Simulation summary

Task: estimate the DFT (LDA) result for the (1 0 0) face of orthorhombic Hg2Zn3S5 (Imm2) (film thickness 7.8 Å).
Answer: electron affinity 4.50 eV

Task: estimate the EV93 result for a sheet of ZrTeS4 (P2/m) (4 layers).
Answer: electron affinity 4.33 eV